Formula	System	Method	Remark	Preferred charge state for a Fermi level at the valence band top of amorphous InGaZnO4 [e]	q(E_F = E_CBM), a-InGaZnO4 [e]
O vacancy decorated with 2 H atoms near the amorphous Al2O3/amorphous InGaZnO4 interface	in the amorphous Al2O3, 1.4 Å away from interface 2	HSE06	one site in one model; shallow levels aren't counted; the passivant doesn't stay bonded at the defect; includes a wider rearrangement of the stack	4	2
O vacancy with added N near the amorphous SiO2/amorphous InGaZnO4 interface	in the amorphous InGaZnO4, 3.3 Å away from interface 1	HSE06	one site in one model; shallow levels aren't counted; the passivant doesn't stay bonded at the defect; includes a wider rearrangement of the stack; its depth differs with its charge	4	-1